Simulation summary

At the PBE0-D3(BJ)//ωB97X-D3(BJ) level, the gas-phase dissociative ionization e⁻ + MgH(OEt) → Mg(OEt) + H⁺ + 2 e⁻ (remark: not checked against measurements) shows a thermochemical threshold energy at 0 K of 16.42 eV.

According to PBE0-D3(BJ), gaseous [Mg(vinyl)2]2 has a shortest Mg-C distance (centre to ligand) of 2.072 Å, a longest Mg-C distance (centre to ligand) of 2.312 Å, an intrinsic atomic orbital charge on the central Mg of 1.46 e, a Bader charge on the central Mg of 1.63 e and a distance between the two central atoms of 2.883 Å.

At the r2SCAN with HSE06 band edges level, F_{i} in hafnium zirconate (No. 2) (atomically ordered alloy) (remark: a lower state may be missing) shows a lowest stable charge of -1 e.

At the r2SCAN meta-GGA level, ZrO2:Y (Pca2₁, 12.5% cation-site substitution, 3.12% of O sites vacant for charge balance) (film orientation (111), biaxial strain +2%, alloy model: one Zr28Y4O62 SQS, domain state: single, tensor axes: 1 = long axis, 3 = P direction from the fluorite reference) (remark: not checked against measurements; the polar phase is strongly distorted; a more distorted form of the stress-free polar phase is lower; functionals disagree widely) shows a piezoelectric constant e33 of -0.65 C/m².

According to transition-state theory on r2SCAN-D4//PBE0-D3(BJ), the gas-phase reaction AsH2(NEt2) → AsH + HNEt2 (remark: not checked against measurements; the products need a change of spin) has a log10 of the high-pressure rate constant in s⁻¹ (200 °C) of -4.4, a log10 of the high-pressure rate constant in s⁻¹ (300 °C) of -1.3 and a log10 of the high-pressure rate constant in s⁻¹ (400 °C) of 0.9.

According to r2SCAN meta-GGA, a nearest-neighbor As_{Te}–H_{i} pair in sphalerite-type cadmium(II) telluride (charge 0, C3v symmetry, atom: the defect's H, with 1 As and 1 Cd as neighbours) has a single-atom (Einstein) wavenumber (stiffest axis, with all other atoms held) of 2054 cm-1, a single-atom (Einstein) wavenumber (middle axis, with all other atoms held) of 420 cm-1 and a single-atom (Einstein) wavenumber (softest axis, with all other atoms held) of 420 cm-1.

At the transition-state theory on optB88-vdW//r2SCAN+rVV10 level, the reaction MoOCl4 → MoCl4* + O* at a full inhibitor layer of butanal (bound by butanal → C4H7O* + ½ H2; 5.9 per nm²) on bare Mo(110) (1.54 nm² cell, gas at 10 Pa) (remark: not checked against measurements; a product has no bond to the surface, and might desorb; an unconfirmed saddle; each molecule is taken to wait as the bound ion; its electronic state is in doubt; the adsorbed precursor is ionized, so this holds only at about one per cell; the product can fall back, so it assumes a further step that takes 1 s; with estimated vibrations) shows a log10 of the net rate per site in s⁻¹, ignoring competing reactions (250 °C) of -9.0, a log10 of the net rate per site in s⁻¹, ignoring competing reactions (400 °C) of -4.4 and a log10 of the net rate per site in s⁻¹, ignoring competing reactions (550 °C) of -4.6.

At the r2SCAN+rVV10 on rev-vdW-DF2 geometries level, an ordered monolayer of the amine C12H27N (R-NH2 → RNH2*, R = dodecyl) on pristine (0001) facet of Ru (5.29 molecules/nm², 1 per cell) (remark: this kind of calculation missed its lab check; such changes were mostly too negative) shows a change in work function on coating of -3.26 eV.

At the ωB97M-V//r2SCAN+rVV10 level, GeCl4 adsorbate on a hydroxylated monoclinic ZrO2(-111) surface with a bridging OH coverage of 4.5 per nm² (molecular adsorption, coverage 0.75 nm⁻²) (remark: not checked against measurements; a bond of the surface opens) shows an adsorption energy (negative if bound) of -2.07 eV.

At the HSE06 on r2SCAN geometries level, bulk InP (F-43m) in which Si substitutes for 6.25% of the P (N_Si = 1.2×10²¹ cm⁻³) (periodic dopant array, charge state q = 0, cell fixed to the undoped r2SCAN+rVV10 lattice, no SOC) (remark: not checked against measurements) shows a shift of the valence band edge on doping (aligned at the host's cores) of 0.248 eV, a spectral weight kept by the valence band edge of 89 %, a share of the valence band edge on Si of 8.3 %, a shift of the conduction band edge on doping (aligned at the host's cores) of 0.157 eV, a spectral weight kept by the conduction band edge of 97 % and a share of the conduction band edge on Si of 2.1 %.

According to B2GP-PLYP-D3(BJ)//ωB97X-D3(BJ), the gas-phase dissociative electron attachment e⁻ + Fe(NO)2 → Fe(NO)⁻ + NO (remark: not checked against measurements) has a thermochemical threshold energy at 0 K of 0.83 eV.

According to ωB97M-V//ωB97X-D3(BJ), the gas-phase dissociation GaH3(PH3)⁺ (in loosely held pieces) → GaH2(PH3) + H⁺ (remark: not checked against measurements) has a dissociation energy at 0 K of 8.73 eV.